Within HSE06 ΔSCF on r2SCAN geometries, F on O's site next to La on Al's site in α-Al2O3 (space group R-3c) (charge +1, atom: Al with 5 O at 1.80 to 1.95 Å and 1 F at 2.00 Å, 2.0 Å from the defect) (remark: such values missed their lab check, which had only other elements) is found to have an Al 2p core-level binding energy shift from the defect-free crystal of 0.74 eV. Within r2SCAN on HSE06 geometries, C on O's site next to Zr on Hf's site in monoclinic HfO2 (space group P21/c) (charge +1, spin 1/2, on the O site with 3 Hf at a mean 2.08 Å, about C1 symmetry, nucleus: Hf with 7 O at 2.05 to 2.24 Å, 2.99 Å from the atom with the most spin) (remark: the isotropic part lacks core polarization) is found to have a ¹⁷⁷Hf isotropic hyperfine parameter a_iso of 7.12 MHz and a dipolar ¹⁷⁷Hf hyperfine coupling constant T (A∥ = a_iso + 2T) of 0.96 MHz. Within LDA, zinc blende Zn0.67Mg0.33O with Sc on 12.5% of the cation sites and compensating vacancies on 6.25% of the cation sites (stress-free, one quasi-random Zn23Mg16Sc6O48 cell) (remark: not checked against measurements) is found to have an a-axis length of 4.517 angstrom. An O atom (bonded to 4 In; 3.20 Å from the defect) at an O vacancy (charge +2; the missing O was bonded to 4 In; nearest metals In at 2.3 Å, In at 2.5 Å, In at 2.6 Å, In at 2.9 Å and In at 3.2 Å) in amorphous In-Ga-Zn-O (In:Ga:Zn = 3:2:1) was studied in LAK on r2SCAN geometries (remark: such values missed their lab check; a learned potential made the glass), where its ¹⁷O QCC (C_Q) equals -2.46 MHz. Within LAK on r2SCAN geometries, an O atom (bonded to 4 In; to 3 In without the defect; 3.18 Å from the defect) at an O vacancy (charge 0; the missing O was bonded to 4 In; nearest metals In at 1.9 Å, In at 2.2 Å, In at 2.3 Å, In at 2.7 Å and In at 3.9 Å) in amorphous In-Ga-Zn oxide (In:Ga:Zn = 4:1:1) (remark: such values missed their lab check; a learned potential made the glass) is found to have a ¹⁷O QCC (C_Q) of 2.69 MHz. the perovskite modification of PbTiO3 ((111) film at +2% biaxial strain, space group Cm, pseudocubic axes a ≤ b ≤ c) was studied in LDA (remark: not checked against measurements; the cell is polar, so this may be a frozen ferroelectric's response), where its ionic polarisation (point-charge model, formal valences) equals 48.6 μC/cm². the reaction step from Al(CH3)3Cl* and MoCl4* to Al(CH3)2Cl* and Mo(CH3)Cl4* on the Mo(111) facet was studied in RPBE//rev-vdW-DF2 (remark: this method puts whole depositions too far uphill), where its energy of reaction with all species adsorbed separately equals -1.36 eV. The (H_{i}–V_{Ga}) defect complex in zinc-blende gallium phosphide (space group F-43m, cubic) (charge 0, spin 1, about C3v symmetry) was studied in HSE06, where its total spin population on the Ga atoms equals 0.15 electrons, its total spin population on the H atoms equals 0.04 electrons and its total spin population on the P atoms equals 1.81 electrons.